Calculated properties

According to HSE06, C on O's site in wurtzite ZnO (P63mc) (charge +1, spin 3/2, about C3v symmetry, nucleus: Zn with 3 O at 1.93 to 1.94 Å and 1 C at 2.14 Å, 2.14 Å from the atom with the most spin, mean of 3 alike) (remark: this charge is never the stable one; the isotropic part lacks core polarization) has an isotropic hyperfine coupling constant of ⁶⁷Zn of -0.48 MHz and a ⁶⁷Zn anisotropic hyperfine constant b (A∥ = a + 2b) of 4.32 MHz.
At the DD-PBE0 on HSE06 geometries level, the complex formed by the In vacancy and Al replacing Zn in indium gallium zinc oxide (P2/m) (Ga and Zn ordered in rows, charge -1, spin 1/2, on the In site with 6 O at a mean 2.19 Å, about Cs symmetry, nucleus: Zn with 5 O at 1.96 to 2.22 Å, 2.02 Å from the atom with the most spin) (remark: the isotropic part lacks core polarization) shows an isotropic hyperfine coupling constant of ⁶⁷Zn of -16.9 MHz and a ⁶⁷Zn anisotropic hyperfine constant b (A∥ = a + 2b) of 1.89 MHz.